α-cristobalite SiO2(101) with 4.9 single silanols per nm², band of the bend of OH bonded to Hf and Si (one mode per cell) at the reacting site before the step O-HfBr3* + H2S → O-HfBr2(SH)* + HBr (earlier: HfBr4 binds at O-H and loses Br as HBr), 1.6 nm² cell
functional: r2SCAN+rVV10
remark: such values missed their lab check in r2SCAN+rVV10
harmonic wavenumber: 1145 cm-1
harmonic wavenumber with D in place of H: 872 cm-1

(0001)-oriented β-Si3N4 with 6.0 NH2 and 6.0 NH surface species per nm², band of the antisymmetric Si-Cl stretch of Cl bonded to Si (one mode per cell) at the reacting site after the step N-H* + SiHCl3 → N-SiHCl2* + HCl, A_cell = 1.5 nm²
functional: r2SCAN+rVV10
remark: such values missed their lab check in r2SCAN+rVV10; the product may have lower forms; less sure, as it couples to atoms that were held
harmonic wavenumber: 547 cm-1

amorphous InGaZnO4 with 6.9 OH per nm², band of the torsion of OH bonded to Ga (one mode per cell) at the reacting site before the step O-ZrCl3* + H2O → O-ZrCl2(OH)* + HCl (earlier: ZrCl4 binds at O-H and loses Cl as HCl), 1.2 nm² cell
functional: GGA-PBEsol
remark: such values missed their lab check in r2SCAN+rVV10; one small patch, and a learned potential made the glass; other bonds also changed, which the equation doesn't show
harmonic wavenumber: 656 cm-1

amorphous HfO2 surface model (OH coverage = 6.7 nm⁻²), band of the bend of OH bonded to two Hf (mixed with the symmetric Hf-O stretch of OH bonded to two Hf; the 7th highest in wavenumber of 7 such; one mode per cell) at the reacting site after the step O-HfCl3* + H2O → O-HfCl2(OH)* + HCl (earlier: HfCl4 binds at O-H and loses Cl as HCl), A_cell = 1.2 nm²
functional: rev-vdW-DF2
remark: such values missed their lab check in r2SCAN+rVV10; one small patch, and a learned potential made the glass; the product may have lower forms
harmonic wavenumber: 379 cm-1